Crystal & Case & Theory & Remark & Maximum restoring force on the departing fragment [eV/Å] & Height gained by the departing fragment at the maximum pull-back force [Å] \\
\hline
reconstructed, initially unterminated m-HfO$_{2}$(001) with 2 Br substituting for each O (0.9 per nm²) & recoil ejection of Hf from the surface, kick along the outward normal to the Hf atom, which has 5 Hf-O and 1 Hf-Br bonds to the surface and lies 1.92 Å below the highest atom, 1.06 nm² cell at 0 K, one trajectory after a recoil of 14.96 eV, the departing fragment being the kicked atoms with any ligands that hung on them, less any that have broken away & r2SCAN molecular dynamics & may be off, as the trajectory didn't conserve energy well & 7.08 & 2.49 \\
OH-bearing amorphous InGaZnO$_{4}$ in reconstructed form, with OH exchanged for Br at 6.9 per nm² & recoil ejection of ZnBr from the surface, kick along the outward normal to the group ZnBr as a whole with ligands that it shared with its neighbours, which has 2 Zn-O, 1 Zn-Br, 1 Br-In and 1 Br-Zn bonds to the surface and whose Zn lies 1.66 Å below the highest atom, 1.16 nm² cell at 0 K, one trajectory after a recoil of 4.775 eV, the departing fragment being the kicked atoms with any ligands that hung on them, less any that have broken away & r2SCAN molecular dynamics & may be off, as the trajectory didn't conserve energy well; a learned potential made the glass & 2.47 & 0.63 \\